r²SCAN run on Ga10La2Pt [I4/mmm] finished: imaginary part of the interband dielectric function at 3 eV = 19, imaginary part of the interband dielectric function at 5 eV = 7.7
r²SCAN run on Ca3Ir4Ga7 [C2/m] finished: imaginary part of the interband dielectric function at 0.5 eV = 68, imaginary part of the interband dielectric function at 0.75 eV = 58, imaginary part of the interband dielectric function at 1 eV = 40, imaginary part of the interband dielectric function at 1.25 eV = 30, imaginary part of the interband dielectric function at 1.5 eV = 27, imaginary part of the interband dielectric function at 2 eV = 17